Simulation summary

* precursor complex in the gas-phase ligand metathesis of WOF4 with AlH(CH3)2 giving WH(O)F3 and Al(CH3)2F, in the singlet electronic state: ωB97X-D3(BJ) distance between the W and F atoms whose bond is broken in the reaction 1.85 Å, tungsten-fluorine bond order from Mayer analysis for the bond that the reaction breaks 1.07, distance between the Al and H atoms whose bond is broken in the reaction 1.83 Å, aluminum-hydrogen bond order from Mayer analysis for the bond that the reaction breaks 0.30, r(W–H) for the bond made in the reaction 1.84 Å, Mayer bond index of the W-H bond that the reaction creates 0.64
* gaseous WF(OH)⁺, quartet, cation of: fluoro(hydroxo)tungsten: ωB97X-D3(BJ) interatomic distance d(W-F) 1.812 Å, interatomic distance d(W-O) 1.789 Å, ∠F–W–O 166 deg
* gas-phase reaction WF6 + Si(OH)(OSiH3)3 → W(OSi(OSiH3)3)F5 + HF, second reactant: a molecular model of a lone silanol; surface modeled: silica: ωB97X-D3(BJ) R_W–F (reacting bond in reactant 1) 1.84 Å, Mayer bond order of the reacting W-F bond in the first reactant 1.09, first reactant's Hirshfeld charge on tungsten 0.99 e, r(H-O) for the reacting bond of reactant 2 0.96 Å, H–O Mayer bond order in the second reactant (reacting bond) 0.93
* transition state of the gas-phase ligand metathesis of WF6 with SiH2Cl2 yielding WHF5 and SiHCl2F, on the singlet potential energy surface: ωB97X-D3(BJ) breaking W–F bond length 2.10 Å, Mayer bond order of the breaking W–F bond 0.47, breaking Si–H bond length 1.62 Å, Mayer bond order of the breaking Si–H bond 0.48, r_W–H (forming bond) 1.83 Å, W–H Mayer bond order (forming bond) 0.46
* WF6 + Si(NH2)4 → W(NH2)F5 + SiF(NH2)3 transition state (gas phase), singlet path; second reactant: a molecular model of an amino group; surface modeled: silicon nitride: ωB97X-D3(BJ) breaking W–F bond length 2.03 Å, Mayer bond order of the breaking W–F bond 0.59, breaking Si–N bond length 1.94 Å, Mayer bond order of the breaking Si–N bond 0.74, r_W–N (forming bond) 2.15 Å, W–N Mayer bond order (forming bond) 0.73
* silyl-transfer reaction WF6 + Si2H6 → W(SiH3)F5 + SiH3F in the gas phase: ωB97X-D3(BJ) R_W–F (reacting bond in reactant 1) 1.84 Å, Mayer bond order of the reacting W-F bond in the first reactant 1.09, first reactant's Hirshfeld charge on tungsten 0.99 e, length of the Si-Si bond of the second reactant that undergoes reaction 2.33 Å, Si-Si Mayer bond order (reacting bond, second reactant) 0.95, partial atomic charge (Hirshfeld) on the reacting silicon of the second reactant 0.2 e
* first-order saddle point on the gas-phase reaction path from WF6 + Si(OH)2(OSiH3)2 to W(OSi(OH)(OSiH3)2)F5 + HF, singlet path; second reactant: a molecular model of a geminal silanol; surface modeled: silica: ωB97X-D3(BJ) breaking W–F bond length 2.21 Å, Mayer bond order of the breaking W–F bond 0.48, breaking H–O bond length 1.27 Å, Mayer bond order of the breaking H–O bond 0.34, r_W–O (forming bond) 2.00 Å, W–O Mayer bond order (forming bond) 0.81
* gaseous WF5(OtBu): PBE0-D3(BJ) d_W-F (central atom-ligand bond) 1.848 Å, d_W-O (central atom-ligand bond) 1.795 Å, central W atomic charge from intrinsic atomic orbitals 2.37 e, central-atom W charge from Bader charge analysis 3.49 e
* gas-phase reaction WF6 + SiH3NHSiH3 → W(N(SiH3)2)F5 + HF, second reactant: a molecular model of an imide bridge; surface modeled: silicon nitride: ωB97X-D3(BJ) R_W–F (reacting bond in reactant 1) 1.84 Å, Mayer bond order of the reacting W-F bond in the first reactant 1.09, first reactant's Hirshfeld charge on tungsten 0.99 e, r(H-N) for the reacting bond of reactant 2 1.01 Å, H–N Mayer bond order in the second reactant (reacting bond) 0.91
* gas-phase reaction WF6 + SiF(OH)(OSiH3)2 → W(OSiF(OSiH3)2)F5 + HF, second reactant: a molecular model of a silanol beside a fluoride; surface modeled: silica: ωB97X-D3(BJ) R_W–F (reacting bond in reactant 1) 1.84 Å, Mayer bond order of the reacting W-F bond in the first reactant 1.09, first reactant's Hirshfeld charge on tungsten 0.99 e, r(H-O) for the reacting bond of reactant 2 0.96 Å, H–O Mayer bond order in the second reactant (reacting bond) 0.93